First-principles data

| Formula | Space group | Method | Result |
|---|---|---|---|
| HgBO₂ | No. 14 | r2SCAN+rVV10 | modulus of elasticity in shear 15.8 GPa; modulus of elasticity in tension 41.2 GPa |
| Pd₁₁Hf₈ | No. 99 | DFT (r2SCAN) | density ρ 12.57 g/cm3; energy of cohesion 5.71 eV/atom; density of states at the Fermi level 0.554 per eV per atom |
| HgSrO₂ | No. 58 | DFT (r2SCAN) | net magnetization 0.0 μ_B/atom |
| BiY₃S₆ | No. 11 | hybrid DFT (HSE06) | calculated band gap 2.7 eV |
| K3FeO5 | I4/mcm | DFT (r2SCAN) | formation energy per atom -1.4 eV/atom |
| NiCrO₅P | No. 62 | DFT (r2SCAN) | net magnetization 0.1 μ_B/atom |
| CrAsTe₃ | No. 160 | r2SCAN+rVV10 | cell volume per atom 26 Å³/atom |
| MnCoLiF₆ | No. 102 | r2SCAN+U | maximum local magnetic moment 3.34 μ_B; Js 0.00 T; energy change from FM to the most stable non-FM ordering -17.6 meV per magnetic atom |